DFT results

LaO (I-43m), (001) facet, 11.1 Å film
functional: DFT-HSE06
mean density of states in a window of roughly ±0.2 eV centred on EF: 0.387 states/eV per atom

WIr2Ga, (110)-oriented slab, about 10 Å thick
functional: DFT-PBEsol
mean density of states in a window of roughly ±0.2 eV centred on EF: 0.634 states/eV per atom

V4AuAlC2 (P-6m2), (11-20) facet, 4.3 Å film
functional: DFT-r2SCAN
mean density of states in a window of roughly ±0.2 eV centred on EF: 0.541 states/eV per atom

BaPdIn (P213), (001) facet, 10.7 Å film
functional: DFT-PBEsol
mean density of states in a window of roughly ±0.2 eV centred on EF: 0.667 states/eV per atom

ZrCd3 (Pm-3m)
functional: DFT-PBEsol
mean density of states in a window of roughly ±0.2 eV centred on EF: 0.801 states/eV per atom
mean carrier speed at the Fermi energy: 3.911 10⁵ m/s

NbAu (P4/mmm)
functional: DFT-PBEsol
mean density of states in a window of roughly ±0.2 eV centred on EF: 0.881 states/eV per atom
mean carrier speed at the Fermi energy: 5.488 10⁵ m/s

CaMn2NP (Cmcm), (100) surface, 5.3 Å film
functional: DFT-PBEsol
mean density of states in a window of roughly ±0.2 eV centred on EF: 0.796 states/eV per atom
spin polarisation of the electronic states near the Fermi level: -10.88 %
maximum site-projected spin moment: 1.731 μB

SrRhCoAs2 (I-4m2)
functional: DFT-HSE06
mean density of states in a window of roughly ±0.2 eV centred on EF: 0.309 states/eV per atom

Sc3RuPt2 (P4/mmm)
functional: HSEsol
mean density of states in a window of roughly ±0.2 eV centred on EF: 0.305 states/eV per atom

ZrTiB4 (P6/mmm), (11-20) facet, 7.7 Å film
functional: HSE12s
mean density of states in a window of roughly ±0.2 eV centred on EF: 0.296 states/eV per atom

CrMnRuAs (F-43m)
functional: BEEF-vdW
mean density of states in a window of roughly ±0.2 eV centred on EF: 1.648 states/eV per atom
mean carrier speed at the Fermi energy: 1.792 10⁵ m/s
spin polarisation of the electronic states near the Fermi level: -5.12 %
maximum site-projected spin moment: 3.242 μB

InNiBi (F-43m)
functional: DFT-PBEsol
mean density of states in a window of roughly ±0.2 eV centred on EF: 0.419 states/eV per atom
mean carrier speed at the Fermi energy: 7.681 10⁵ m/s
VRH shear modulus G: 28.98 GPa
modulus of elasticity (Hill average): 78.02 GPa
C11: 142.4 GPa
C12: 55.68 GPa

TiIrO4 (I41md), (110) facet, 6.9 Å film
functional: DFT-r2SCAN
mean density of states in a window of roughly ±0.2 eV centred on EF: 0.581 states/eV per atom

MoPt2 (Immm), (110) facet, 13.5 Å film
functional: v2-sregTM
mean density of states in a window of roughly ±0.2 eV centred on EF: 0.721 states/eV per atom

Ag3CuIn (Pnma), (100) facet, 13.9 Å film
functional: HSE12
remark: doubtful
mean density of states in a window of roughly ±0.2 eV centred on EF: 0.269 states/eV per atom

W7Ag (Cmmm), (010) surface, 8.9 Å film
functional: vdW-DF3-opt1
mean density of states in a window of roughly ±0.2 eV centred on EF: 0.737 states/eV per atom

MgLaRhSi2 (I-4m2), (100) facet, 8.2 Å film
functional: DFT-r2SCAN
mean density of states in a window of roughly ±0.2 eV centred on EF: 0.614 states/eV per atom

MgLaYAl, (110)-oriented slab, about 8 Å thick
functional: DFT-PBEsol
mean density of states in a window of roughly ±0.2 eV centred on EF: 0.928 states/eV per atom

Ta3Mo4Cr (P4/mmm), (110) surface, 6.7 Å film
functional: DFT-HSE06
mean density of states in a window of roughly ±0.2 eV centred on EF: 0.832 states/eV per atom

Zr4Ag (I4/mmm), (001) facet, 10.6 Å film
functional: MS-PBEl
mean density of states in a window of roughly ±0.2 eV centred on EF: 1.010 states/eV per atom

Ti6O (Cmmm), (010) facet, 4.1 Å film
functional: WC
mean density of states in a window of roughly ±0.2 eV centred on EF: 1.915 states/eV per atom

Ta2MnFe (Fm-3m)
functional: r2SCAN+SOC
mean density of states in a window of roughly ±0.2 eV centred on EF: 0.619 states/eV per atom
maximum site-projected spin moment: 1.553 μB
highest atom-resolved orbital moment mL in absolute value: 0.041 μB

NbCo4Al5 (P4/mmm), (110) facet, 8.0 Å film
functional: DFT-HSE06
mean density of states in a window of roughly ±0.2 eV centred on EF: 0.394 states/eV per atom

HfNb2Sn (P21/m), (010) surface, 5.4 Å film
functional: DFT-r2SCAN
mean density of states in a window of roughly ±0.2 eV centred on EF: 1.092 states/eV per atom